Calculations on rhombohedral CdZrO$_3$ (No. 161) (uniaxial strain ∥ [1$\bar{1}$00]: +3%, transverse dimensions constant) with PBEsol yield an electron band mass of 0.41 m_e.
In experiments on CoSbS (ullmannite type, high-pressure modification, P213), the density is 7.08 g/cm³ (298 K, X-ray density). With PBEsol, we obtain for cubic CoSbS (No. 198) (-2.4% (001) biaxial strain) a crystallographic density D$_x$ of 7.705 g/cm^3, a mean nearest-neighbor separation of 2.307 Å, a minimum first-shell distance around S of 2.233 Å, a longest S–neighbour distance in the first coordination sphere of 2.506 Å and an ε$_{zz}$ (z normal to the (001) plane) of 1.044 %.
With PBE, we obtain for an atomically thin sheet of MoTe$_2$ a wavenumber of the lowest-lying optical phonon at the Brillouin zone centre (negative if imaginary) of 114.2 1/cm.
Calculations on YSc2InN4 (Pmm2) (+0.8% biaxial strain in the (001) plane) with PBE yield an energy difference ΔE with respect to the unstrained lattice of 1.694 meV/atom and an average in-plane normal stress (+ tensile, − compressive) of 3.030 GPa.
Calculations on trigonal As$_2$YB$_3$N$_6$ (No. 156) with GFN1-xTB (tight binding) (remark: doubtful: it relaxed to a cell whose proportions differ from the given one's by over 8%) yield a cell volume per atom of 11.0 A^3/atom.
Calculations on tetragonal Pb$_2$ZnTe$_3$ (No. 139) with PET-MAD-S 1.6 (machine-learned potential) yield a formation energy of -0.37 eV atom⁻¹.
With LDA, we obtain for monoclinic Pd$_3$Cd$_3$Sb$_2$ (No. 6) (+3% biaxial (010) strain at constant perpendicular cell length) a D(E$_F$) of 0.426 states/eV per atom, an energy difference ΔE with respect to the unstrained lattice of 22.11 meV/atom and an average in-plane normal stress (+ tensile, − compressive) of 5.735 GPa.
With PBE, we obtain for an atomically thin sheet of ZrSnSSe$_3$ (+3.6% uniaxial strain along the shortest lattice vector) a transverse in-plane strain ε$_{trans}$ of -1.512 %.
Calculations on tetragonal Na$_3$NbO$_8$ (No. 121) (+1% (001) biaxial strain) with PW91 yield a calculated band gap of 2.74 eV.
Calculations on trigonal HfZrCN (No. 156) (ε_[1$\bar{1}$00] = -2.4%, uniaxial) with r2SCAN yield a mean density of states in a window of roughly ±0.2 eV centred on E$_F$ of 0.283 states/eV per atom, an average band velocity magnitude at E$_F$ of 5.605 10⁵ m/s, an energy difference ΔE with respect to the unstrained lattice of 9.647 meV/atom and an axial stress under uniaxial loading (tensile positive) of -10.39 GPa.
Calculations on monoclinic Co$_2$Ni$_2$GeSi$_3$ (No. 6) (-1.5% (100) biaxial strain) with MACE-MPA-0 (machine-learned potential) yield an energy difference ΔE with respect to the unstrained lattice of 4.488 meV/atom and an average in-plane normal stress (+ tensile, − compressive) of -3.979 GPa.
With r2SCAN, we obtain for orthorhombic Ga$_3$AlP$_3$Sb (No. 38) a S-wave velocity of the polycrystalline material of 3.371 km/s and an elastic-constant Debye temperature T$_D$ of 394.8 K.